Computed values

Li$_{2}$CdSiTe$_{4}$ in I$\bar{4}$2m was studied in r2SCAN+rVV10, where its shear modulus equals 12 GPa and its Young's modulus equals 32 GPa.
Ba$_{3}$SrTa$_{2}$Mo$_{2}$O$_{12}$ in Pn$\bar{3}$m was studied in r²SCAN, where its shear modulus equals 98 GPa and its Young's modulus equals 247 GPa.
AgPb$_{3}$Se$_{3}$Br in Pm$\bar{3}$m was studied in r2SCAN+rVV10, where its shear modulus equals 19 GPa and its Young's modulus equals 51 GPa.
Within r²SCAN, Sc$_{7}$HfO$_{4}$N$_{4}$ in P4/mmm is found to have a shear modulus of 154 GPa and a Young's modulus of 373 GPa.
Within r2SCAN+rVV10, AsF$_{5}$ in I4/m is found to have a shear modulus of 22 GPa and a Young's modulus of 52 GPa.
Mo$_{2}$O$_{2}$BrCl$_{5}$ in P2$_{1}$ was studied in r2SCAN+U+rVV10, where its shear modulus equals 12 GPa and its Young's modulus equals 30 GPa.
Mn$_{2}$HfSe$_{4}$ in Cmmm was studied in r²SCAN, where its shear modulus equals 30 GPa and its Young's modulus equals 76 GPa.
Within r²SCAN, LiSc2O3 in Immm is found to have a shear modulus of 111 GPa and a Young's modulus of 270 GPa.
YB4 in P4/mbm was studied in r²SCAN, where its shear modulus equals 149 GPa and its Young's modulus equals 352 GPa. In the lab, it shows a Young's modulus of 350 GPa.
YPdPt$_{4}$Al$_{2}$ in I4/mmm was studied in r²SCAN, where its shear modulus equals 76 GPa and its Young's modulus equals 200 GPa.
W$_{4}$Tc in I4/m was studied in revTPSS, where its shear modulus equals 157 GPa and its Young's modulus equals 407 GPa.
low-temperature GeS$_{2}$ in Fdd2 was studied in r2SCAN+rVV10, where its shear modulus equals 15 GPa and its Young's modulus equals 36 GPa. Measurements on GeS2 (amorphous) find a shear modulus of 6.06 GPa (glass, listed for glass transition range) and a Young's modulus of 20 GPa.
CoTa$_{2}$O$_{6}$ in P4$_{2}$/mnm was studied in r2SCAN+U, where its shear modulus equals 91 GPa and its Young's modulus equals 238 GPa.
Al$_{3}$BC$_{3}$ in Pnma was studied in r²SCAN, where its shear modulus equals 67 GPa and its Young's modulus equals 176 GPa. Measurements on Al3BC3 (phase not stated) find a shear modulus of 64 GPa (ceramic) and a Young's modulus of 163 GPa (ceramic).
Within r²SCAN, MgTi(BO$_{3}$)$_{2}$ in R$\bar{3}$ is found to have a shear modulus of 95 GPa and a Young's modulus of 238 GPa.
LiMnO$_{2}$ in I4$_{1}$/a was studied in r2SCAN+U, where its shear modulus equals 67 GPa and its Young's modulus equals 168 GPa.